Computed values

Formula & Symmetry & System & Method & Result & lab value \\
\hline
BBe$_{4}$N$_{8}$PSi$_{2}$ & No. 1 & - & r²SCAN & G-modulus 205 GPa; Young's modulus 482 GPa & - \\
Cs$_{2}$O$_{7}$Se$_{2}$ & No. 15 & - & r²SCAN & bulk modulus B 18 GPa & - \\
CrAl2 & I4/mmm & - & r²SCAN & largest atomic magnetic moment 2.25 Bohr magnetons; J$_{s}$ 0.00 T; absolute value of the spin polarization at E$_{F}$ 0.00 %; energy gain of the FM state over the most stable alternative spin configuration -60 meV per magnetic atom & - \\
MgSiF$_{6}$ (magnesium fluorosilicate) & No. 148 & (01$\bar{1}$2) facet & r²SCAN & ionisation energy 10.13 eV & - \\
CoSn3 & I41/acd & - & r²SCAN & formation energy per atom 0.09 eV per atom & - \\
NaMnO2 & I-42d & - & r2SCAN+U & mass density 3.79 g/cm^3; energy above the lowest-energy combination of other phases 212 meV per atom & NaMnO2 (β, Pmmn): density 4.2 g/cm³ \\
BiO$_{4}$Pt & No. 1 & - & r2SCAN+rVV10 & energy above the lowest-energy combination of other phases 64 meV per atom; energy of cohesion 4.28 eV per atom & - \\
Ni$_{4}$Ta$_{3}$Te$_{4}$W & No. 10 & - & r2SCAN+rVV10 & magnetic moment per atom 0.00 μ_B/atom & - \\
N$_{6}$SiW$_{3}$ & No. 4 & - & r²SCAN & mass density 10.20 g/cm^3; energy above the lowest-energy combination of other phases 47 meV per atom; energy of cohesion 6.42 eV per atom & - \\
Fe$_{3}$SiSn & No. 166 & - & r²SCAN & largest atomic magnetic moment 2.38 Bohr magnetons; J$_{s}$ 1.04 T; absolute value of the spin polarization at E$_{F}$ 15 %; energy gain of the FM state over the most stable alternative spin configuration 10 meV per magnetic atom & - \\
CuOSc & No. 146 & - & r²SCAN & mass density 5.24 g/cm^3; energy above the lowest-energy combination of other phases 112 meV per atom; energy of cohesion 5.72 eV per atom; N(E$_{F}$) 0.28 per eV per atom & - \\
Mg$_{3}$P$_{2}$Se$_{2}$Sn & No. 115 & - & r2SCAN+rVV10 & formation energy per atom -0.92 eV per atom & - \\